First-principles data

| Crystal | Space group | Method | Result | measured |
|---|---|---|---|---|
| Be₁₃C₅N₂ | Pnma | r2SCAN meta-GGA | density ρ 2.50 g/cm³; energy above the convex hull of competing phases 33 meV per atom; cohesive energy of the solid 5.32 eV per atom | - |
| ZnInO(PO4) | Pnnm | r²SCAN+rVV10 | density ρ 4.56 g/cm³; energy above the convex hull of competing phases 92 meV per atom; cohesive energy of the solid 4.82 eV per atom | - |
| Li₁₁B₁₂C₁₂ | P3̄1m | r2SCAN meta-GGA | density ρ 2.13 g/cm³; energy above the convex hull of competing phases 29 meV per atom; cohesive energy of the solid 5.62 eV per atom; DOS at EF 0.17 per eV per atom | - |
| lanthanum nickel carbide | Amm2 | DFT (PBEsol) | density ρ 6.82 g/cm³; DOS at EF 0.54 per eV per atom | - |
| VRu3 | P63/mmc | r2SCAN meta-GGA | density ρ 10.94 g/cm³; energy above the convex hull of competing phases 71 meV per atom; cohesive energy of the solid 6.01 eV per atom; DOS at EF 1.25 per eV per atom | - |
| BiInTeO₆ | P312 | r²SCAN+rVV10 | density ρ 7.38 g/cm³; energy above the convex hull of competing phases 41 meV per atom; cohesive energy of the solid 4.21 eV per atom | - |
| Bi₃AsSe₃ | P2₁/m | r²SCAN+rVV10 | density ρ 7.51 g/cm³; cohesive energy of the solid 2.96 eV per atom | - |
| InSbS₃ | R3̄ | r²SCAN+rVV10 | density ρ 4.53 g/cm³; cohesive energy of the solid 3.39 eV per atom | - |
| sodium cuprate(III) | C2/m | r²SCAN+U | density ρ 4.34 g/cm³; energy above the convex hull of competing phases -62 meV per atom | - |
| ThMn12-type YFe₁₂ | - | r2SCAN meta-GGA | density ρ 7.35 g/cm³; energy above the convex hull of competing phases 33 meV per atom; cohesive energy of the solid 4.60 eV per atom; DOS at EF 0.63 per eV per atom | - |
| ScTaN | P6₃mc | r2SCAN meta-GGA | density ρ 9.37 g/cm³; energy above the convex hull of competing phases 302 meV per atom; cohesive energy of the solid 6.75 eV per atom; DOS at EF 0.56 per eV per atom | - |
| HgAl₂SiO₆ | P2₁/c | r2SCAN meta-GGA | density ρ 5.80 g/cm³; energy above the convex hull of competing phases 52 meV per atom; cohesive energy of the solid 5.53 eV per atom | - |
| MgSb₈ | R3̄ | r²SCAN+rVV10 | density ρ 6.44 g/cm³; energy above the convex hull of competing phases 99 meV per atom; cohesive energy of the solid 2.68 eV per atom; DOS at EF 0.35 per eV per atom | - |
| ordered Ga₀.₇₅Al₀.₂₅N | Pm | r2SCAN meta-GGA | density ρ 5.45 g/cm³; energy above the convex hull of competing phases 4 meV per atom; cohesive energy of the solid 4.80 eV per atom | - |
| MoP2S | P-1 | r2SCAN meta-GGA | density ρ 4.33 g/cm³; energy above the convex hull of competing phases 152 meV per atom; cohesive energy of the solid 4.30 eV per atom; DOS at EF 0.09 per eV per atom | - |
| HfCu6Al6 | Immm | r2SCAN meta-GGA | density ρ 6.71 g/cm³; energy above the convex hull of competing phases -37 meV per atom; cohesive energy of the solid 4.28 eV per atom; DOS at EF 0.30 per eV per atom | - |
| Sn2GeS3 | Pnma | r²SCAN+rVV10 | density ρ 4.81 g/cm³; energy above the convex hull of competing phases 18 meV per atom; cohesive energy of the solid 3.78 eV per atom | - |
| Li7Ag32AuF40 | P2 | r2SCAN meta-GGA | density ρ 7.05 g/cm³; energy above the convex hull of competing phases 33 meV per atom; cohesive energy of the solid 3.24 eV per atom | - |
| BaNb2O6 | P-3 | r2SCAN meta-GGA | density ρ 4.94 g/cm³; energy above the convex hull of competing phases 11 meV per atom; cohesive energy of the solid 6.66 eV per atom | BaNb2O6 (orthorhombic): density = 5.44 g/cm³ (298 K) |
| Sr₂Pt | Pnma | r2SCAN meta-GGA | density ρ 5.32 g/cm³; energy above the convex hull of competing phases 33 meV per atom; cohesive energy of the solid 3.77 eV per atom; DOS at EF 0.30 per eV per atom | - |
| NaTl2Sr(BO3)3 | R3 | r2SCAN meta-GGA | density ρ 6.02 g/cm³; cohesive energy of the solid 5.28 eV per atom | - |
| TiCoGa₄Ge | P4/mmm | r2SCAN meta-GGA | density ρ 7.16 g/cm³; energy above the convex hull of competing phases 93 meV per atom; cohesive energy of the solid 3.74 eV per atom; DOS at EF 0.43 per eV per atom | - |
| Gd₃ZnO | Pm3̄m | r²SCAN+rVV10 | density ρ 8.55 g/cm³; energy above the convex hull of competing phases 64 meV per atom; cohesive energy of the solid 4.82 eV per atom; DOS at EF 0.52 per eV per atom | - |
| Cu19As2 | P-3 | r2SCAN meta-GGA | density ρ 9.00 g/cm³; energy above the convex hull of competing phases 24 meV per atom; cohesive energy of the solid 3.77 eV per atom; DOS at EF 0.24 per eV per atom | - |